Computed values

CdTe(001) contacted by ZrC was studied in r2SCAN, where its interfacial energy γ equals 0.78 J m⁻².